Calculated properties

Formula & Symmetry & Theory & Result \\
\hline
tetragonal CaMg6ZnO8 & #123 & r2SCAN & rms atomic displacement of calcium per Cartesian direction at 298 K 0.057 Å; rms atomic displacement of magnesium per Cartesian direction at 298 K 0.069 Å; rms atomic displacement of zinc per Cartesian direction at 298 K 0.073 Å; rms atomic displacement of oxygen per Cartesian direction at 298 K 0.071 Å \\
orthorhombic Sc3GaO6 & #36 & r2SCAN & rms atomic displacement of scandium per Cartesian direction at 298 K 0.066 Å; rms atomic displacement of gallium per Cartesian direction at 298 K 0.067 Å; rms atomic displacement of oxygen per Cartesian direction at 298 K 0.074 Å \\
InGeSe3 & P-31m & r²SCAN+rVV10 & rms atomic displacement of indium per Cartesian direction at 298 K 0.122 Å; rms atomic displacement of germanium per Cartesian direction at 298 K 0.105 Å; rms atomic displacement of selenium per Cartesian direction at 298 K 0.112 Å \\
rhombohedral Sb8Te9 & #166 & r²SCAN+rVV10 & rms atomic displacement of antimony per Cartesian direction at 298 K 0.125 Å; rms atomic displacement of tellurium per Cartesian direction at 298 K 0.107 Å \\
double perovskite Ba2LuRuO6 & - & r2SCAN & rms atomic displacement of barium per Cartesian direction at 298 K 0.079 Å; rms atomic displacement of lutetium per Cartesian direction at 298 K 0.057 Å; rms atomic displacement of ruthenium per Cartesian direction at 298 K 0.050 Å; rms atomic displacement of oxygen per Cartesian direction at 298 K 0.087 Å \\
ilmenite-type cobalt titanate & - & r²SCAN+U & rms atomic displacement of cobalt per Cartesian direction at 298 K 0.070 Å; rms atomic displacement of titanium per Cartesian direction at 298 K 0.064 Å; rms atomic displacement of oxygen per Cartesian direction at 298 K 0.073 Å \\
CsSmMnSe3 & Cmcm & r²SCAN+rVV10 & rms atomic displacement of cesium per Cartesian direction at 298 K 0.157 Å; rms atomic displacement of samarium per Cartesian direction at 298 K 0.107 Å; rms atomic displacement of manganese per Cartesian direction at 298 K 0.115 Å; rms atomic displacement of selenium per Cartesian direction at 298 K 0.111 Å \\
B1 zirconium carbide & - & r2SCAN & rms atomic displacement of zirconium per Cartesian direction at 298 K 0.048 Å; rms atomic displacement of carbon per Cartesian direction at 298 K 0.060 Å \\
Sr3ScRhO6 & R-3c & r2SCAN & rms atomic displacement of strontium per Cartesian direction at 298 K 0.073 Å; rms atomic displacement of scandium per Cartesian direction at 298 K 0.063 Å; rms atomic displacement of rhodium per Cartesian direction at 298 K 0.054 Å; rms atomic displacement of oxygen per Cartesian direction at 298 K 0.079 Å \\
monoclinic LiLa2RuO6 & #14 & r2SCAN & rms atomic displacement of lithium per Cartesian direction at 298 K 0.117 Å; rms atomic displacement of lanthanum per Cartesian direction at 298 K 0.079 Å; rms atomic displacement of ruthenium per Cartesian direction at 298 K 0.062 Å; rms atomic displacement of oxygen per Cartesian direction at 298 K 0.088 Å \\
tetragonal AgGa5Se4S4 & #111 & r2SCAN & rms atomic displacement of silver per Cartesian direction at 298 K 0.158 Å; rms atomic displacement of gallium per Cartesian direction at 298 K 0.103 Å; rms atomic displacement of selenium per Cartesian direction at 298 K 0.111 Å; rms atomic displacement of sulfur per Cartesian direction at 298 K 0.099 Å \\
rosiaite (lead metaantimonate) & - & r2SCAN & rms atomic displacement of lead per Cartesian direction at 298 K 0.100 Å; rms atomic displacement of antimony per Cartesian direction at 298 K 0.069 Å; rms atomic displacement of oxygen per Cartesian direction at 298 K 0.090 Å \\